{"compound": "a-Ga₂O₃", "system": "O atom (bonded to 3 Ga; 2.64 Å from the defect) at an O vacancy (charge +2; the missing O was bonded to 3 Ga; nearest metals Ga at 1.6 Å, Ga at 2.5 Å, Ga at 2.7 Å, Ga at 3.2 Å and Ga at 3.3 Å)", "method": "DFT-r2SCAN", "remark": "such values missed their lab check; a learned potential made the glass", "C_Q(¹⁷O) [MHz]": 6.63, "EFG asymmetry parameter η": 0.08}
{"compound": "In-Ga-O in the amorphous phase (In:Ga at. ratio 2:1)", "system": "O atom (bonded to 3 In and 1 Ga at 1.86 to 2.38 Å), defect-free, quenched sample 8", "method": "HSE06 on r2SCAN geometries", "remark": "such values missed their lab check; a learned potential made the glass; the sign means little, as η is near 1", "C_Q(¹⁷O) [MHz]": 2.34}
{"compound": "amorphous Ga-Zn oxide (Ga:Zn = 1:5)", "system": "O atom (bonded to 4 Zn; 2.93 Å from the defect) at an O vacancy with one H 2.8 Å away (charge -1; as H on metal; the missing O was bonded to 1 Ga and 2 Zn; the metals nearest to the vacant site are Zn at 1.5 Å, Ga at 1.6 Å, Zn at 1.9 Å, Zn at 3.2 Å and Zn at 3.5 Å)", "method": "LAK on r2SCAN geometries", "remark": "such values missed their lab check; a learned potential made the glass; metals trap two of the electrons, and in HSE06 such forms are almost never as stable as charge +1", "C_Q(¹⁷O) [MHz]": -0.89}
{"compound": "Ga-Zn-O in the amorphous phase (Ga:Zn at. ratio 5:1)", "system": "O atom (of a hydroxyl; neighbours Ga at 2.03 Å (which has 5 O), Zn at 2.09 Å (5 O), Ga at 2.10 Å (4 O); H at 1.009 Å; 1.01 Å from the defect) at interstitial H (charge -1; as a hydroxyl; nearest metals Ga at 2.3 Å, Ga at 2.4 Å, Ga at 2.4 Å, Zn at 2.7 Å and Ga at 3.1 Å)", "method": "LAK on r2SCAN geometries", "remark": "such values missed their lab check; a learned potential made the glass; metals trap two of the electrons; includes a lasting rearrangement of the glass", "C_Q(¹⁷O) [MHz]": 5.29, "EFG asymmetry parameter η": 0.57}
{"compound": "amorphous phase of In-Ga-Zn-O with 1:3:2 cation stoichiometry", "system": "O atom (bonded to 2 Ga and 1 Zn; 3.09 Å from the defect) at an O vacancy (charge 0; the missing O was bonded to 2 Ga and 1 Zn; nearest metals Ga at 1.5 Å, Ga at 1.6 Å, Zn at 1.9 Å, Ga at 3.5 Å and Zn at 3.5 Å)", "method": "DFT-r2SCAN", "remark": "such values missed their lab check; a learned potential made the glass", "C_Q(¹⁷O) [MHz]": 4.75, "EFG asymmetry parameter η": 0.23}
{"compound": "amorphous phase of In-Ga-Zn-O with 3:1:1 cation stoichiometry", "system": "O atom (bonded to 2 In and 2 Zn; 2.98 Å from the defect) at interstitial H (charge -1; as H on metal; nearest metals Zn at 1.6 Å, In at 2.3 Å, In at 2.6 Å, Zn at 3.7 Å and Ga at 3.7 Å)", "method": "HSE06 on r2SCAN geometries", "remark": "such values missed their lab check; a learned potential made the glass; usually not the lowest form at this charge; includes a lasting rearrangement of the glass", "C_Q(¹⁷O) [MHz]": 2.72}
{"compound": "Ga-Zn-O in the amorphous phase (Ga:Zn at. ratio 1:1)", "system": "O atom (bonded to 2 Ga and 2 Zn; 2.76 Å from the defect) at an O vacancy (charge +2; the missing O was bonded to 2 Ga and 1 Zn; nearest metals Ga at 1.7 Å, Ga at 2.0 Å, Zn at 2.3 Å, Ga at 2.6 Å and Ga at 2.7 Å)", "method": "DFT-r2SCAN", "remark": "such values missed their lab check; a learned potential made the glass", "C_Q(¹⁷O) [MHz]": 2.22, "EFG asymmetry parameter η": 0.85}
{"compound": "amorphous phase of In-Ga-Zn-O with 2:3:1 cation stoichiometry", "system": "O atom (bonded to 2 In and 1 Zn; 2.89 Å from the defect) at interstitial H (charge -1; as a hydroxyl; nearest metals Ga at 2.3 Å, In at 2.7 Å, In at 2.8 Å, In at 3.1 Å and Ga at 3.2 Å)", "method": "DFT-r2SCAN", "remark": "such values missed their lab check; a learned potential made the glass; it may ionize in a larger cell; metals trap two of the electrons, and in HSE06 such forms are almost never as stable as charge +1", "C_Q(¹⁷O) [MHz]": 3.50, "EFG asymmetry parameter η": 0.32}
{"compound": "a-In₂O₃", "system": "O atom (bonded to 4 In; 3.12 Å from the defect) at an O vacancy (charge 0; the missing O was bonded to 4 In; nearest metals In at 2.0 Å, In at 2.1 Å, In at 2.3 Å, In at 2.8 Å and In at 3.4 Å)", "method": "LAK on r2SCAN geometries", "remark": "such values missed their lab check; a learned potential made the glass; the structure isn't a minimum in HSE06; it may ionize in a larger cell", "C_Q(¹⁷O) [MHz]": -1.89}
{"compound": "amorphous phase of In-Ga-Zn-O with 1:3:6 cation stoichiometry", "system": "O atom (bonded to 1 Ga and 3 Zn at 1.90 to 2.09 Å), defect-free, quenched sample 5", "method": "DFT-r2SCAN", "remark": "such values missed their lab check; a learned potential made the glass; the sign means little, as η is near 1", "C_Q(¹⁷O) [MHz]": 2.61, "EFG asymmetry parameter η": 0.99}
{"compound": "amorphous phase of In-Ga-Zn-O with 3:2:1 cation stoichiometry", "system": "O atom (bonded to 1 In and 2 Ga; 3.09 Å from the defect) at an O vacancy holding one H (charge +1; as H on metal; the missing O was bonded to 2 In, 1 Ga and 1 Zn; nearest metals Ga at 1.9 Å, Zn at 2.1 Å, In at 2.3 Å, In at 2.7 Å and In at 3.2 Å)", "method": "HSE06 on r2SCAN geometries", "remark": "such values missed their lab check; a learned potential made the glass", "C_Q(¹⁷O) [MHz]": 6.19}
{"compound": "amorphous phase of In-Ga-Zn-O with 4:1:1 cation stoichiometry", "system": "O atom (bonded to 1 In, 1 Ga and 2 Zn; 3.02 Å from the defect) at an O vacancy holding one H (charge +1; as H on metal; the missing O was bonded to 2 In, 1 Ga and 1 Zn; nearest metals Ga at 1.6 Å, Zn at 2.1 Å, In at 2.4 Å, In at 2.5 Å and Ga at 3.2 Å)", "method": "DFT-r2SCAN", "remark": "such values missed their lab check; a learned potential made the glass", "C_Q(¹⁷O) [MHz]": 3.26, "EFG asymmetry parameter η": 0.74}